Calculated properties

Within r²SCAN with HSE06 band edges, a TiSb contact to InAlP2(110) (remark: this method failed its lab check) is found to have an electron barrier of 0.83 eV and a hole barrier of 1.40 eV.
CaF5Pd in C2/c, monoclinic was studied in r²SCAN shifted to the HSE06 gap, where its refractive index at long wavelengths equals 1.73, its refractive index at 589 nm equals 1.84 and its Abbe number equals 6.2.
1T-Gd2CCl2 in P-3m1 was studied in r²SCAN + spin-orbit coupling, where its magnetic anisotropy constant equals 0.17 MJ/m³ and its magnetic anisotropy energy equals 0.059 meV per magnetic atom.
AuBrCs3I in P21/m, monoclinic was studied in r²SCAN+rVV10, where its field gradient Vzz (Au) equals 23.1 ×10²¹ V/m², its field gradient's asymmetry (Au) equals 0.97, its quadrupole coupling size (Au) equals 305 MHz and its highest NQR line (Au) equals 175 MHz.